At the DFT-LDA level, In4AsSb2P in Pm shows an energy of mixing from In4AsSb3 and In4AsP3 in the Amm2 structure of 28.04 meV/atom, a shear modulus (Hill average) of 23.60 GPa, a Young's modulus (Hill average) of 61.71 GPa, a highest zone-centre vibration of the computed cell of 297.9 cm⁻¹, a Poisson's ratio (Hill average) of 0.307 and a Vickers hardness (empirical estimate) of 3.564 GPa.